Computed values

CsAu3S2 in No. 164 / r2SCAN+rVV10 / density: 7.79 g/cm³ / energy above competing phases: -33 meV/atom / cohesive energy: 3.55 eV/atom
CsRhPb4 in No. 125 / DFT-PBE / volume: 35.6 Å³ per atom
CaTbAl6 in No. 187 / DFT (r2SCAN) / density: 3.72 g/cm³ / states at Fermi level: 0.375 per eV per atom
LaFe2Si2 in No. 139 / DFT (r2SCAN) / magnetisation: 0.00 T / size of the spin polarisation at Fermi level: 0.0 %